Simulation summary

- MgScRuIrZn₂ (P1): r²SCAN ρ_calc 8.947 g cm⁻³, avg. NN distance r_NN 2.654 angstrom, cell parameter a 5.385 angstrom, unit-cell parameter b 5.385 angstrom, unit-cell parameter c 6.811 angstrom, average bond length from Mg to its 12 closest atoms 2.820 angstrom